Computed values

1. Ge3Si5 (space group Cm): DFT-PBEsol average electron effective mass 0.26 m0
2. Li2CdSiO4 (space group C2221): DFT (LDA) average electron effective mass 0.48 m0
3. Ag₃CuI₄ (space group P-43m): DFT-PBE average electron effective mass 0.16 m0
4. In₂TeSe (space group R3m), 2D slab, 1 layer: PBE+D3(BJ) average electron effective mass 0.17 m0
5. Ga₆TeSe₃S₂ (space group Cm): r2SCAN+rVV10 (remark: doubtful) average electron effective mass 0.34 m0
6. BiSb₃Se₄Te₂ (space group Pm), 2D slab, 1 layer: PBE+D3(BJ) average electron effective mass 0.10 m0
7. GeSb2SeTe3 (space group R3m): DFT (LDA) (remark: doubtful: the gap is so narrow that the bands may be inverted) average electron effective mass 0.12 m0
8. AgCu₂Al₃O₆ (space group C2/m): DFT-PBEsol average electron effective mass 0.62 m0
9. Li₄ZnCdCl₈ (space group F-43m): DFT-PBE average electron effective mass 0.42 m0
10. alpha-GeS, 2D slab, 3 layers: rev-vdW-DF2 average electron effective mass 1.51 m0
11. Pb8SeS7, sheet: DFT-r2SCAN average electron effective mass 0.17 m0
12. InGa₂Al₂As₅ (space group R3m): DFT (LDA) (remark: doubtful: the gap is so narrow that the bands may be inverted) average electron effective mass 0.04 m0
13. HfSn₃S₄Se₄ (space group Pm): DFT-PBE (remark: doubtful: the gap is so narrow that the bands may be inverted) average electron effective mass 0.47 m0
14. GaAl₅Sb₃As₃ (space group Pm): mBJ average electron effective mass 0.18 m0
15. Y₂Sc₃AlN₆ (space group Pmmm): DFT-PBE (remark: doubtful: the gap is so narrow that the bands may be inverted) average electron effective mass 0.21 m0
16. Zr₂SnPtS₈ (space group C2/m), 2D slab, 1 layer: DFT (LDA) (remark: doubtful) average electron effective mass 0.41 m0